Simulation summary

formula & space group & functional & mean distance from the Au site to its 3 nearest neighbours [Å] \\
\hline
BaAuSi2P3 & P21/m & DFT (r2SCAN) & 2.457 \\